Calculated properties

When gaseous W(NH3) (name: amminetungsten) is calculated with ωB97X-D3(BJ), the W–N separation is 2.197 Å.

When vacancy-mediated nickel diffusion in hexagonal ZrB₂ (zirconium diboride) [P6/mmm, no. 191] (substituting for Zr, as a complex with a vacant Zr site) is calculated with RPBE on r2SCAN geometries (remark: the same calculation in r2SCAN missed its lab check; may not be converged with the cell's size; an upper bound; a lower path may be missing), the activation energy of diffusion at a fixed vacancy concentration is 4.08 eV.

When the gas-phase reaction GeCl3(NHtBu) → GeCl3(NH2) + Me2C=CH2 is calculated with transition-state theory on PBE0-D3(BJ) (remark: not checked against measurements), the base-10 logarithm of the high-pressure limiting rate constant (in s⁻¹) at 200 °C is -14.2, the base-10 logarithm of the high-pressure limiting rate constant (in s⁻¹) at 300 °C is -9.3 and the base-10 logarithm of the high-pressure limiting rate constant (in s⁻¹) at 400 °C is -5.8.

We ran r2SCAN on r2SCAN+rVV10 geometries on reacted SiCl4 (split into ClSi (on Mo) and 3 × Cl (on Mo)) on uncovered (110) face of molybdenum (surface coverage 0.89 nm⁻²) (remark: other products may be lower) and found that its post-adsorption work function φ is 4.83 eV.

We ran r2SCAN on cubic TiN (titanium mononitride) [Fm3̄m, no. 225] (under uniaxial compression along [110], all other stress components relaxed) and found that its transverse strain along [001] at 12% compressive strain is 1.0 %, its transverse strain along [001] at 14% compressive strain is 0.9 %, its transverse strain along [001] at 16% compressive strain is 0.8 % and its transverse strain along [001] at 18% compressive strain is 0.4 %.

When interstitial He at the I1 stacking fault on (0001) in InN [P63mc] (charge 0) is calculated with r2SCAN (remark: not checked against measurements), the segregation energy at the lowest-energy site in the fault (negative = bound) is 0.387 eV and the E_seg at the most stable site near the fault, negative for binding is -0.001 eV.

We ran r2SCAN on substitutional Al on the V sublattice paired with a single V vacancy in tetragonal Al₃V (vanadium trialuminide) [I4/mmm, no. 139] (Strukturbericht D0_22) (remark: this method missed its lab check on diffusion in compounds; uses lower magnetic states in which it wasn't relaxed) and found that its migration barrier in the basal plane is 4.08 eV, its E_a for diffusion in the a–b plane, formation energy included, stoichiometric material at 300 °C is 7.43 eV, its E_m along c is 4.66 eV, its Q∥c (formation plus migration), stoichiometric crystal at 300 °C is 8.02 eV and its migration energy along c, referenced to the lowest-energy metastable state on the migration path is 4.35 eV.

When a slab model of the orthorhombic Pca21 Hf₀.₅Zr₀.₅O₂ (100) surface (free-standing, 6 cation layers) (polar axis c, Hf and Zr in alternate planes, with 1 × (3 O replaced by 2 N) on each face per 26 Å² cell) is calculated with r2SCAN+rVV10 (remark: not checked against measurements; the k-mesh can miss a band edge), the surface ionization energy at the positive end of the polarization is 6.36 eV, the E_vac − E_VBM at the negative polar surface is 6.62 eV, the electron affinity (EA) on the face with positive polarisation charge is 3.38 eV, the electron affinity of the negative polar surface is 3.64 eV and the theoretical band-gap energy (counting any surface states) is 2.98 eV.

We ran transition-state theory on optB88-vdW//r2SCAN+rVV10 on the reaction butanal → C4H8O* (in which the surface's O-Si bond parts) on amorphous SiO₂ with 4.1 OH/nm² (cell footprint 1.45 nm², gas pressure set to 10 Pa) (remark: r2SCAN+rVV10 missed its lab check on sticking probabilities; one patch of a glass that a learned potential made; the slab has a lower form; with estimated vibrations) and found that its Arrhenius activation energy of the reaction from the adsorbed state at 250 °C is 1.99 eV, its log10(k/s⁻¹) from the adsorbed state at 250 °C is -7.1, its log10 k_r (reverse reaction, k_r in s⁻¹) at 250 °C is -7.3 and its log10 of the reactive sticking coefficient at 250 °C is -13.0.

When Pd_Ni at the (110) APB in cubic NiAl (nickel monoaluminide) [Pm3̄m, no. 221] (R = 1/2[11̄1], after in-plane sliding away from the ideal structure) is calculated with r2SCAN, the QTAIM charge of Pd in the site adjacent to the fault plane is -2.16 e, the nearest-neighbor distance of Pd on the site nearest the fault plane is 2.532 Å, the net atomic charge of Pd from Bader analysis, far from the fault is -2.32 e, the Pd nearest-neighbour distance far from the fault plane is 2.544 Å and the V_rel (far from the fault) is 5.4 Å3.

We ran LC-ωPBE-D3(BJ)/SMD//B3LYP-D4 with no outer waters on the aqueous conversion of [Bi(C2H8NO)(OH)(H2O)5]³⁺ (distorted pentagonal bipyramidal, singlet, ligand bound by 1 alcohol OH, protonated at amine N and coordinated alcohol O) to [Bi(C2H8NO)(OH)(H2O)4]³⁺ (pentagonal pyramidal, singlet, ligand bound by 1 alcohol OH, protonated at amine N and coordinated alcohol O) (balanced by liquid water; ligand, in any protonation state: ethanolamine) (remark: not checked against measurements) and found that its change in standard Gibbs free energy at 25 °C is -8.6 kJ/mol.

We ran r2SCAN on r2SCAN+rVV10 geometries on a Sn atom (in Br2Sn; bonded to 2 Br, and to 3 Cu of the surface) of reacted SnBr4 (split into Br2Sn (on Cu) and 2 × Br (on Cu)) on uncovered (111) face of copper (surface coverage 1.14 nm⁻²) (remark: other products may be lower) and found that its net Bader charge of the tin atom in the ground state is 0.76 e, its atoms-in-molecules (AIM) charge on Sn with the core vacancy present and its charge counted is 0.56 e and its number of electrons gained by the adsorbate on core-hole formation from Bader analysis, which overestimates the charge transfer is 1.12.

When the gas-phase EI fragmentation WO₂I₂ + e⁻ → [WOI₂]⁺ + O + 2e⁻ is calculated with PBE0-D3(BJ)//ωB97X-D3(BJ) (remark: not checked against measurements), the 0 K thermochemical limit for the reaction is 15.03 eV.

We ran r2SCAN molecular dynamics on one impact of a neutral 5 eV F atom on fluorinated monoclinic HfO₂(1̄11) surface with 18.3 F atoms per nm² (incidence ⊥ surface, F 1.14 Å off the incident axis at height 1.0 Å, Hf 1.30 Å off it at depth 0.5 Å, slab T = 0 K, depth from the top host atom (+ below, − above)) (remark: one trajectory, not a mean) and found that its r(projectile–nearest atom) at t = 58.3 fs is 1.75 Å, its r(projectile–nearest atom) at t = 100.3 fs is 2.05 Å, its r(projectile–nearest atom) at t = 139.3 fs is 1.82 Å, its r(projectile–nearest atom) at t = 169.3 fs is 2.20 Å and its r(projectile–nearest atom) at t = 211.3 fs is 2.09 Å.

When oxygen-deficient Y-doped rutile TiO₂ (2 Ti-site Y and 1 O vacancy in 24 f.u.) (most stable of the configurations considered, sp. gr. P1, a ≤ b (ideal rutile axes), single domain at 0 K, cell fixed at its stress-free shape and volume) is calculated with r2SCAN+rVV10 with PBEsol's Born charges and ε∞ (remark: this method missed its lab check; the rutile cell can't hold a distortion that may lower it; the cell is polar, so this may be a frozen ferroelectric's response; undoped rutile TiO2 comes out much too soft), the large-signal permittivity along c over ±1 MV/cm is 213, the field-induced polarisation along c at 1 MV/cm, stiffer sense is 15.22 μC/cm2, the stored energy density U for a 1 MV/cm field in the less polarizable sense of the c axis is 6.76 J/cm³, the P_ind (1 MV/cm, c axis, softer polarity) is 22.36 μC/cm2 and the U_stored (E = 1 MV/cm, E ∥ c, softer polarity) is 7.88 J/cm³.

We ran transition-state theory on optB88-vdW//r2SCAN+rVV10 on the reaction CCTBA → C12H9Co2O6* + H* (by C-H scission; CCTBA = dicobalt hexacarbonyl tert-butylacetylene) on clean (0001) facet of Ru (cell footprint 1.01 nm², gas pressure set to 10 Pa) (remark: r2SCAN+rVV10 missed its lab check on sticking probabilities; the adsorbed molecule has a nearly broken bond) and found that its log10 of the net turnover frequency in s⁻¹ at 150 °C, neglecting competing reactions is 4.1, its log10 of the net turnover frequency in s⁻¹ at 250 °C, neglecting competing reactions is 4.1, its log10 of the net turnover frequency in s⁻¹ at 350 °C, neglecting competing reactions is 4.0 and its log10 of the net turnover frequency in s⁻¹ at 450 °C, neglecting competing reactions is 4.0.

When an adlayer of atomic B on Co(0001) (0.85 nm² cell) is calculated with rev-vdW-DF2 (remark: not checked against measurements; the surface itself rearranges; at best metastable in rev-vdW-DF2; lies above a mixture of thinner and denser layers in rev-vdW-DF2; may be far too high, as forms that rebuild the surface were set aside), the mean formation energy per adsorbate at 11.8 per nm², against BH₃(g) and H₂(g) is -1.02 eV.

When Cu on In's site with added H near the interface of amorphous Al2O3 on bixbyite In2O3(001) (3.7 Å into the bixbyite In2O3 from interface 1) is calculated with r2SCAN (remark: one site in one model; not checked against measurements), the energy of the passivation reaction (products minus reactants), with the atomic chemical potential set by H₂ molecules and E_F at the centre of the gap of bixbyite In₂O₃ is -1.67 eV.

We ran r2SCAN + defect scattering theory on Si on Ru's site in RuAl [Pm-3m] (remark: not checked against measurements) and found that its dρ_0/dc (c → 0) is 7.83 μΩ cm per at.%.

When fluorine at the oxygen position in A-lanthanum(III) oxide (charge 0, spin 1/2, on the O site with 6 La at a mean 2.73 Å, about C3v symmetry, nucleus: La with 7 O at 2.35 to 2.73 Å, 3.88 Å from the atom with the most spin, mean of 3 alike) is calculated with DD-PBE0 on HSE06 geometries (remark: this charge is never the stable one; the defect's images may have set the spin's place), the Voronoi spin population of the atom is 0.001 electrons.

When anatase-type TiO₂ with Te occupying 1 of the Ti sites in 16 formula units (stress-free C2 structure) is calculated with r2SCAN+rVV10 (remark: not checked against measurements; functionals give different space groups), the Te-site ECoN is 5.8, the max. Te displacement from ideal site is 0.01 Å and the max. O displacement from ideal site is 0.22 Å.

We ran PBEsol on HSE06 geometries on a vacancy on the indium sublattice in monoclinic InGaZnO₄ (IGZO) [P2/m, no. 10] (Ga and Zn ordered in rows, charge -2, spin 1/2, on the In site with 6 O at a mean 2.19 Å, about Cs symmetry, nucleus: Ga with 5 O at 1.87 to 2.19 Å, 3.7 Å from the atom with the most spin, mean of 2 alike) (remark: the isotropic part lacks core polarization) and found that its A_iso(⁶⁹Ga) is -6.82 MHz and its dipolar hyperfine coupling T(⁶⁹Ga) (A∥ = A_iso + 2T) is 0.23 MHz.

We ran HSE06 on r2SCAN+rVV10 geometries on Ca-doped polar orthorhombic HfO₂ (Pca2₁) with Ca on 6.25% of cation sites and charge-compensating vacancies on 3.12% of O sites (stress-free, one Hf₃₀Ca₂O₆₂ SQS, most favourable unconstrained ferroelectric reversal path identified in a cell of 32 f.u.) (remark: not checked against measurements) and found that its transition-state energy for polarization switching, relative to the initial polar state is 36.7 meV per formula unit.

When titanium-doped ZrO₂ in the polar Pca2_1 phase, Ti on 6.25% of cation sites (biaxially strained (0%) (111) film, single Zr₃₀Ti₂O₆₄ SQS, coherent polarization reversal, O-crossing path through Pbcm (cation planes traversed)) is calculated with LDA (remark: not checked against measurements), the transition-state energy for polarization switching, relative to the initial polar state is 122.0 meV per formula unit, the energy offset of the reversed-polarization state from the starting state, without dopant migration is 0.2 meV per formula unit and the P_s = ΔP/2 along the c axis is 66.6 μC/cm2.